First-principles data

SrPbHf2O6 [Fm-3m, #225] by SCAN => formation energy -3.28 eV/atom
CaPb2AsBi [P3m1, #156] by DFT (PBEsol) => density 7.773 g/cm³, mean distance to the nearest neighbour 3.059 Å, lattice constant a 5.082 Å, lattice constant c 7.054 Å, mean distance from the Pb site to its first shell of neighbours 3.240 Å